Simulation summary

Formula	System	Theory	Remark	Result
pristine Ta(110)	ordered monolayer of the thiol C11H22S (R-SH → RS* + ½ H2, R = undec-10-enyl), areal density 3.72 nm⁻², 2-molecule supercell	r2SCAN+rVV10 on rev-vdW-DF2 geometries	not checked against measurements	average reaction energy per adsorbate (uncoated surface and gas as reference, negative = favourable) -3.93 eV; work function Φ of the uncoated substrate 5.00 eV
pristine Cu(111)	ordered monolayer of the phosphonic acid C12H27O3P (R-PO(OH)2 → RPO3* + H2, R = dodecyl), areal density 5.21 nm⁻², 2-molecule supercell	rev-vdW-DF2	not checked against measurements; the molecules pull a cation off the surface, and may etch it	average reaction energy per adsorbate (uncoated surface and gas as reference, negative = favourable) -1.35 eV; SAM formation energy per area vs the unfunctionalized surface and gas-phase precursor (favorable when negative) -7.0 eV/nm²
pristine Ti(0001)	ordered monolayer of the thiol C12H26S (R-SH → RS* + ½ H2, R = dodecyl), areal density 3.85 nm⁻², 2-molecule supercell	BEEF-vdW on rev-vdW-DF2 geometries	not checked against measurements; r2SCAN+rVV10's magnetism here may be an artefact; without spin, though the layer may be magnetic	average reaction energy per adsorbate (uncoated surface and gas as reference, negative = favourable) -3.14 eV
pristine Rh(111)	ordered monolayer of the phosphonic acid C2H7O3P (R-PO(OH)2 → RPO3H* + ½ H2, R = ethyl), areal density 4.6 nm⁻², 2-molecule supercell	rev-vdW-DF2	not checked against measurements	average reaction energy per adsorbate (uncoated surface and gas as reference, negative = favourable) -1.55 eV; SAM formation energy per area vs the unfunctionalized surface and gas-phase precursor (favorable when negative) -7.1 eV/nm²; work function Φ of the uncoated substrate 5.46 eV
clean RuAl(110) surface	ordered monolayer of the thiol C12H26S (R-SH → RS* + ½ H2, R = dodecyl), areal density 5.32 nm⁻², 2-molecule supercell	rev-vdW-DF2	not checked against measurements; r2SCAN+rVV10's magnetism here may be an artefact	average reaction energy per adsorbate (uncoated surface and gas as reference, negative = favourable) -2.93 eV; SAM formation energy per area vs the unfunctionalized surface and gas-phase precursor (favorable when negative) -15.6 eV/nm²; work function Φ of the uncoated substrate 4.94 eV
hydroxylated wurtzite ZnO(0001), with 5.6 bridging OH per nm²	ordered monolayer of the aminosilane C22H49NSi (O-H* + R-SiMe2(NMe2) → O-SiMe2R* + HNMe2, R = octadecyl), 2.77 molecules per nm², 1 per cell	optB88-vdW on rev-vdW-DF2 geometries	not checked against measurements; the polar slab has an unscreened field	average reaction energy per adsorbate (uncoated surface and gas as reference, negative = favourable) -2.88 eV
clean ZrN(100) surface	ordered monolayer of the carboxylic acid C9H18O2 (R-COOH → RCOO* + ½ H2, R = octyl), areal density 4.77 nm⁻², 1-molecule supercell	r2SCAN+rVV10 on rev-vdW-DF2 geometries	not checked against measurements	average reaction energy per adsorbate (uncoated surface and gas as reference, negative = favourable) -3.77 eV; work function Φ of the uncoated substrate 2.28 eV
bare tetragonal SrTiO3(001), TiO2-ended	ordered monolayer of the sulfonic acid C18H38O3S (R-SO3H → RSO3* + H*, R = octadecyl, H* on a surface anion), areal density 3.3 nm⁻², 1-molecule supercell	rev-vdW-DF2	not checked against measurements	average reaction energy per adsorbate (uncoated surface and gas as reference, negative = favourable) -4.17 eV; SAM formation energy per area vs the unfunctionalized surface and gas-phase precursor (favorable when negative) -13.8 eV/nm²